Computed values

When InO2Rb [R-3m, No. 166] is calculated with HSE06, the static relative permittivity is 11.0.

When KBaP [P63/mmc] is calculated with r2SCAN+rVV10, the static relative permittivity is 20.7.

We ran HSE06+D3 on (C4H5O2N3)(NH3) [P1, No. 1] and found that its static relative permittivity is 4.4.

We ran r2SCAN on tetragonal PtS and found that its static relative permittivity is 13.7.